bare Ru(0001), (cyclopentadienyl)tris(dimethylamido)hafnium adsorbed on a full inhibitor layer of hexanethiol (bound by HexSH → C6H13S* + ½ H2; 5.7 per nm²), less one molecule per cell,, 1.57 nm² cell, gas at 10 Pa
functional: transition-state theory on optB88-vdW//r2SCAN+rVV10
remark: not checked against measurements; with estimated vibrations
log10 of the equilibrium fractional coverage by the intact molecule, ignoring reactions (250 °C): -6.6